| Formula | Space group | System | Functional | Remark | Result |
|---|---|---|---|---|---|
| ScRuFe2O6 | R3 | - | PBEsol | doubtful | mean density of states in a window of roughly ±0.2 eV centred on E_F 0.398 states/eV per atom; spin polarization near E_F -66.91 % |
| ordered W0.5Mo0.5 | Cmmm | +2% (010) biaxial strain, out-of-plane dimension fixed | PW91 | - | mean density of states in a window of roughly ±0.2 eV centred on E_F 0.563 states/eV per atom; mean magnitude of the group velocity on the Fermi surface 7.362 10⁵ m/s |
| yttrium monochloride | - | nanosheet, under an in-plane biaxial strain of +1.2% | PBE+SOC | - | mean density of states in a window of roughly ±0.2 eV centred on E_F 1.682 states/eV per atom |
| CoNiO4 | - | nanosheet, uniaxial strain ε_xx = -1%, x ∥ shortest lattice vector | PBE | - | mean density of states in a window of roughly ±0.2 eV centred on E_F 0.418 states/eV per atom; spin polarization near E_F -95.03 %; maximum local spin moment 0.753 μ_B |